First-principles data

compound  symmetry  case  method  remark  result
α-quartz SiO2(10-10) with 7.6 vicinal silanols per nm²  -  band of the O-H stretch of hydrogen-bonded OH bonded to Si (5 modes per cell), cell area 1.3 nm²  rev-vdW-DF2  such values missed their lab check in r2SCAN+rVV10  harmonic band position averaged over modes with intensities as weights 3235 cm-1
diamond cubic Si  Fd-3m  As on Si's site next to interstitial C, charge -1, Cs symmetry, local vibrational mode: the highest of 2  RPBE at r2SCAN's lattice  -  ω_harm (64-site cell, 1 k-point) 965 cm-1